First-principles data

When the band of the bend of OH bonded to Hf and Si (mixed with the bend of OH bonded to Si; one mode per cell) at the reacting site after the step Hf-O-H* + AlMe3 → Hf-O-AlMe2* + CH4 (earlier: HfCl4 binds at O-H and loses Cl as HCl, then H2O replaces the grafted group's Cl with OH, releasing HCl (three times)) on low-cristobalite SiO2(101) (single-silanol coverage: 4.9 nm⁻²) (slab model with a cell area of 1.6 nm²) is calculated with rev-vdW-DF2 (remark: such values missed their lab check in r2SCAN+rVV10; the product may have lower forms), the harmonic frequency ω is 1057 cm⁻¹.